Simulation summary

Crystal  Space group  Case  Method  Density of states within about 0.4 eV of the Fermi level [states/eV per atom]
Hf4SnC2Bi  P-6m2, no. 187  neutral O at an interstitial site (O_i), 32 atoms/cell  rev-vdW-DF2  0.374